DFT results

ωB97X-D3(BJ) predicts that gaseous SbCl3(NHMe2) (name: trichloro(dimethylamine)antimony) has a shortest center-to-ligand Sb-Cl distance of 2.342 Å, a largest Sb–Cl separation between centre and ligand of 2.379 Å, a Sb-N internuclear distance of 2.564 Å, a min ∠Cl-Sb-Cl of 92 degrees, a largest angle subtended at Sb by two Cl atoms of 97 degrees and a smallest Cl–Sb–N bond angle of 80 degrees.